RPBE on r2SCAN geometries gives Ta-site In in amorphous Ta36Si14N50 (sample mean, one value per site) (remark: not checked against measurements; a learned potential made the glass; some hops differ from the host atom's; only 1 site gave a value; sites were chosen for an easy hop of the host's atom) a solute–vacancy binding energy for an adjacent Ta vacancy (positive = attraction) of 0.94 eV.

PBEsol on r2SCAN geometries gives Ta-site Cu in amorphous Ta2N (sample mean, one value per site) (remark: not checked against measurements; a learned potential made the glass; some hops differ from the host atom's; only 1 site gave a value; sites were chosen for an easy hop of the host's atom) a solute–vacancy binding energy for an adjacent Ta vacancy (positive = attraction) of -0.11 eV and a difference in vacancy-mediated diffusion activation energy from Ta self-diffusion, taken as barrier difference less vacancy binding energy of -0.23 eV.

r2SCAN meta-GGA predicts that Rh on Ta's site in amorphous Ru50Ta50 (mean over sites) (remark: not checked against measurements; a learned potential made the glass; only 2 sites gave a value; sites were chosen for an easy hop of the host's atom) has a solute–vacancy binding energy for an adjacent Ta vacancy (positive = attraction) of -0.05 eV and a migration energy for exchange with a neighbouring Ta vacancy of 1.37 eV.

PBEsol on r2SCAN geometries predicts that Ta-site Ir in amorphous Ta4N5 (sample mean, one value per site) (remark: not checked against measurements; a learned potential made the glass; some hops differ from the host atom's; sites were chosen for an easy hop of the host's atom) has a solute–vacancy binding energy for an adjacent Ta vacancy (positive = attraction) of -0.84 eV and a difference in vacancy-mediated diffusion activation energy from Ta self-diffusion, taken as barrier difference less vacancy binding energy of 0.61 eV.

RPBE on r2SCAN geometries predicts that Ta-site Rh in amorphous Ta50N32O18 (sample mean, one value per site) (remark: not checked against measurements; a learned potential made the glass; some hops differ from the host atom's; sites were chosen for an easy hop of the host's atom) has a solute–vacancy binding energy for an adjacent Ta vacancy (positive = attraction) of -0.10 eV.

RPBE on r2SCAN geometries gives Ta-site Cu in amorphous Ta4N (sample mean, one value per site) (remark: not checked against measurements; a learned potential made the glass; some hops differ from the host atom's; sites were chosen for an easy hop of the host's atom) a solute–vacancy binding energy for an adjacent Ta vacancy (positive = attraction) of -0.04 eV and a difference in vacancy-mediated diffusion activation energy from Ta self-diffusion, taken as barrier difference less vacancy binding energy of -0.19 eV.

r2SCAN meta-GGA gives Ta-site Ir in amorphous Ta39Al14N47 (sample mean, one value per site) (remark: not checked against measurements; a learned potential made the glass; some hops don't start from their lowest state; sites were chosen for an easy hop of the host's atom) a solute–vacancy binding energy for an adjacent Ta vacancy (positive = attraction) of -0.55 eV, a migration energy for exchange with a neighbouring Ta vacancy of 1.44 eV and a difference in vacancy-mediated diffusion activation energy from Ta self-diffusion, taken as barrier difference less vacancy binding energy of 0.03 eV.

RPBE on r2SCAN geometries predicts that Ta-site Ir in amorphous TaC (sample mean, one value per site) (remark: not checked against measurements; a learned potential made the glass; some hops differ from the host atom's; some hops don't start from their lowest state; sites were chosen for an easy hop of the host's atom) has a solute–vacancy binding energy for an adjacent Ta vacancy (positive = attraction) of -0.17 eV and a difference in vacancy-mediated diffusion activation energy from Ta self-diffusion, taken as barrier difference less vacancy binding energy of -0.57 eV.